At the RPA@r²SCAN level, palladium iron oxide (PdFeO2) in R-3m (remark: doubtful: the result may owe much to the strain of another method's geometry) shows a formation energy from the elements of -1.0 eV/atom.

According to r2SCAN meta-GGA, C1 Si3 Sn4 in Amm2 (+0.5% equibiaxial strain in (001)) has a volume of 24 A^3/atom.

According to PET-OMat-S (machine-learned potential), the Nb-Ni compound NbNi2 in Fd-3m has a compression modulus of 198 GPa.

According to GLLB-SC, PbMg2SeTe2 in Cm (on the lattice of PbCd2SeTe2) has an electron effective mass m* of 0.70 m0.

According to r2SCAN meta-GGA, delta-WN in P-6m2 (+2.25% shear strain between [0001] and [1-100]) has an average nearest-neighbor distance ⟨d_NN⟩ of 2.167 Å, a minimum first-shell coordination distance d_min of W of 2.167 Å and a longest W–X distance (X = first-shell neighbor) of 2.217 Å.

At the HSE06 hybrid DFT level, GaBiTa2O8 in Cm shows a ⟨d⟩ from the Bi site to its 6 NNs of 2.394 Å.

According to HSE06 hybrid DFT, scandium sulfide (Sc2S3) in Fddd (-1.2% equibiaxial strain in (001)) has a volume of 21 A^3/atom.

According to rVV10, C20H8N2S4 in P2_1 (remark: without LO-TO splitting) has a maximum zone-center phonon frequency (no LO-TO splitting) of 3163 1/cm.

At the r²SCAN+D3(BJ)-ATM level, C6 Cl2 F1 N3 O6 in C2 (pressure: 1.5 GPa) shows a volume of 13 A^3/atom.

According to HSE06 hybrid DFT, Au2InSn in R-3m (remark: doubtful: it includes the strain energy of another functional's geometry) has a formation energy from the elements of -0.1 eV/atom.

At the PET-MAD-S 1.6 (machine-learned potential) level, indium gallium aluminum antimonide (InGaAl3Sb5) in R3m (R3m atomic arrangement with 29% mixed pairs) shows an energy per atom referenced to the R3m-ordered phase with 14% unlike pairs of -0.233 meV atom⁻¹.

According to DFT (PBEsol), the Ti-V-Mn compound TiV3Mn4 in Pmmm has a net magnetic moment μ of 0.1 μB/atom.

At the HSE06 hybrid DFT level, rock-salt HgTe shows a calculated band gap E_g of 0.0 eV. Experimentally, HgTe (F-43m) has a band gap of 0.0 eV (300 K).

According to HSE06 hybrid DFT, C1 K1 N1 in R3m (pressure: 10 GPa) has an electron effective mass m* of 0.70 m0.

According to DFT (PBEsol), 2H-YCuO2 (-1.2% equibiaxial strain in (10-10)) (remark: doubtful) has a directional harmonic mean hole mass ⟨1/m_h*⟩⁻¹ of 1.562 m0.

According to HSE06 hybrid DFT, Fe2 La1 O12 Sr3 Ta2 in P1 (FM state) has a calculated band gap E_g of 0.0 eV.